Computed values

With HSE06, we obtain for the Ta_Mo-V_Se defect pair in a free-standing 2H-MoSe2 monolayer (remark: the defect holds the carrier little better than the perfect sheet does; such values missed their lab check) a transition level above valence band (-1/-2) of 2.34 eV, a transition level below conduction band (-1/-2) of -0.37 eV and a transition level relative to the vacuum level (-1/-2) of -3.38 eV. With DD-RSH-CAM, we obtain for interstitial Ta in Dy2O3 in Ia-3 (remark: a lower state may be missing; spin-orbit coupling matters here, and is left out; less sure for a partly filled d or f shell; a charge may not be stable; the host's gap may be too wide; this method missed its lab check) a transition level above valence band (+4/+3) of 3.85 eV, a transition level below conduction band (+4/+3) of 2.89 eV, a transition level above valence band (+3/+2) of 4.06 eV and a transition level below conduction band (+3/+2) of 2.68 eV. Calculations on isolated Pt adatom on an unsupported 1T-PtSe2 monolayer with r2SCAN+rVV10 (remark: such values missed their lab check) yield a transition level above valence band (+1/0) of 0.25 eV, a transition level below conduction band (+1/0) of 1.32 eV, a transition level relative to the vacuum level (+1/0) of -5.70 eV, a transition level above valence band (0/-1) of 1.51 eV, a transition level below conduction band (0/-1) of 0.06 eV and a transition level relative to the vacuum level (0/-1) of -4.44 eV. Calculations on the Pt_i defect in wurtzite GaN in P6_3mc with r2SCAN with HSE06 band edges (remark: a lower state may be missing; spin-orbit coupling matters here, and is left out; less sure for a partly filled d or f shell; a charge may not be stable; an unsure finite-size correction; the host's gap may be too narrow) yield a transition level above valence band (+4/+2) of 0.06 eV and a transition level below conduction band (+4/+2) of 3.15 eV. Calculations on the As_Hf defect in monoclinic HfO2 (spin magnetic moments of 1 and 0 μB in charge states -2 and -3, respectively) with HISS (remark: one charge is never the lowest (negative U); the same atoms are lower as another defect; this method missed its lab check) yield a transition level above valence band (-2/-3) of 5.87 eV and a transition level below conduction band (-2/-3) of 0.71 eV. Calculations on Mn on Zr's site in monoclinic ZrO2 in P21/c with DD-RSH-CAM (remark: less sure for a partly filled d or f shell; a charge may not be stable; this method missed its lab check) yield a transition level above valence band (+1/0) of 1.63 eV, a transition level below conduction band (+1/0) of 4.66 eV, a transition level above valence band (0/-1) of 1.73 eV and a transition level below conduction band (0/-1) of 4.56 eV. Calculations on O interstitial in amorphous In-Ga-O (In:Ga = 1:5) (at a site where it rests at charge 0 as a peroxide ion, with O bonded to Ga at 1.88 Å, In at 2.13 Å, and O bonded to Ga at 1.86 Å) with HSE06 (remark: a learned potential made the glass; not checked against measurements, and a related check on crystals missed; one site in one model; includes a lasting rearrangement of the glass) yield a transition level above valence band (0/-2) of 1.82 eV. With HSE06, we obtain for Sn on Si's site next to a vacancy of Si in diamond cubic Si in Fd-3m (net spin 1 μB at charge -1 and 0 μB at charge -2) (remark: it has rearranged away from the named sites) a transition level above valence band (-1/-2) of 0.94 eV and a transition level below conduction band (-1/-2) of 0.20 eV. Calculations on Cu on In's site in bixbyite In2O3 in Ia-3 (in its lowest form at each charge) with HSE06 (remark: its two charges lie on unlike sites or axes; not checked against measurements) yield a transition level above valence band (0/-1) of 1.65 eV, a pressure coefficient of the transition level's height above the valence band (0/-1) of 36 meV/GPa and a pressure coefficient of the transition level's depth below the conduction band (0/-1) of 1 meV/GPa. With rev-vdW-DF2, we obtain for 1T-HfS2 (monolayer, free-standing), defect: V_Hf (remark: the same atoms are lower as another defect; such values missed their lab check) a transition level above valence band (+2/0) of -0.26 eV, a transition level below conduction band (+2/0) of 1.48 eV and a transition level relative to the vacuum level (+2/0) of -6.78 eV. Calculations on the Ag_Ge defect in diamond-cubic Ge (spin magnetic moments of 2 and 1 μB in charge states -1 and -2, respectively) with HISS (remark: the spin is unsure; this method missed its lab check) yield a transition level above valence band (-1/-2) of 0.68 eV and a transition level below conduction band (-1/-2) of 0.39 eV. As measured, Ge (Fd-3m) has a defect level below the conduction band of 0.29 eV (for Ag, second acceptor, -/2-, substitutional) and a defect level below the conduction band of 0.144 eV (for Ag, acceptor, 2-/3-, substitutional, not corrected for capture barrier, DLTS). Calculations on the Hf_Cd defect in wurtzite CdS in P6_3mc with r2SCAN+rVV10 with HSE06 band edges + a hydrogenic model with r2SCAN's band mass (remark: spin-orbit coupling matters here, and is left out; not converged with the cell's size; less sure for a partly filled d or f shell) yield a transition level above valence band (+2/+1) of 2.11 eV, a transition level below conduction band (+2/+1) of 0.12 eV, a transition level above valence band (+1/0) of 2.20 eV and a transition level below conduction band (+1/0) of 0.03 eV.